Calculations on a (11-20)-oriented surface of Al3NPAs [P3m1] (film thickness 5.5 Å) with LDA (remark: doubtful: it includes the strain energy of another functional's geometry) yield a surface energy of 0.8 J/m2. With PBE, we obtain for ordered InP0.6As0.2Sb0.2 [R3m] a lowest optical phonon at the zone centre (negative if imaginary) of 26.23 cm⁻¹. Calculations on a niobium-for-hafnium substitution in HfSiC2 [R3m] (+2.25% biaxial strain in the (0001) plane (indexed on the ordered cell), 1 in 7) with HSE06 yield a calculated widest gap near the Fermi level of 1.750 eV, a calculated gap between filled and empty levels of 0.000 eV and a largest spin moment on one atom of 0.162 μB. With PBEsol, we obtain for a hafnium-for-titanium substitution (site 1 of 2) in Ti3W3C5 [Cm] (substitution level 1/9) a substitution energy of 0.3 eV. With PBEsol, we obtain for Ti3NbLi4 [Im-3m] a formation energy of 0.6 eV/atom. With PBEsol, we obtain for a (11-20)-oriented surface of ordered Cd0.5Zn0.5S [P3m1] (film thickness 5.9 Å) an electron affinity of 3.8 eV. With PBEsol, we obtain for TlInV2O6 [R3] a mean electronic relative permittivity of 3.718. Calculations on ordered Sn0.0625Ge0.0625Si0.875 [Amm2] with PET-MAD-S 1.6 (machine-learned potential) yield a bulk modulus of 82 GPa.